Formula; Space group; Case; Theory; Result
Ni2CoMn; Pmmm; +1.5% biaxial strain in (010), no Poisson relaxation; MEAM (force field); "energy relative to the unstrained cell 5.855 meV/atom; mean in-plane stress, positive in tension 5.325 GPa"
ordered Sn0.25Ge0.5Si0.25; Cm; [100] axis strained uniaxially by -3%; GGA-PBE; "lattice constant a 13.42 Å; lattice constant b 4.195 Å; lattice constant c 7.300 Å; density 4.785 g/cm³; mean distance to the nearest neighbour 2.483 Å; shortest distance from Si to its first shell of neighbours 2.404 Å"
ordered Ge0.3Si0.7; R3m; -; PET-OMAD-S (machine-learned potential); lowest optical phonon at the zone centre (negative if imaginary) 50.95 cm⁻¹
SnAg; Pmmn; -; GGA-PBEsol; "density of states within about 0.2 eV of the Fermi level 0.371 states/eV per atom; mean Fermi velocity 9.531 10⁵ m/s"
Y2Sc2AlN5; R-3m; -; MACE-MPA-0+D3(BJ) (machine-learned potential); volume 11.9 Å³/atom
GaPb4; I4/mmm; -; GGA-PBE; energy of formation 0.02 eV/atom
Pd4GeSn; P-6m2; -; DFT-LDA; density of states within about 0.2 eV of the Fermi level 0.480 states/eV per atom
SnMo3S8; Pmm2; +2.4% (010) biaxial strain; PBE+D3(BJ); "energy relative to the unstrained cell 13.45 meV/atom; mean in-plane stress, positive in tension 4.842 GPa"